Computed values

## PtRhCoFe₆ (P3̄m1), (011̄6) slab
r2SCAN meta-GGA results
work function: 4.83 eV

## HfPtTeSe₆ (P2/m)
r²SCAN+rVV10 results
formation energy: -0.62 eV per atom

## Ta₇B₂ (Pmc2₁)
r2SCAN meta-GGA results
magnetic moment: 0.00 μB per atom

## W₃IrYO₁₂ (R3̄), (101̄4) slab
r2SCAN meta-GGA results
remark: perhaps lowered by a distortion
surface energy: 0.74 J/m²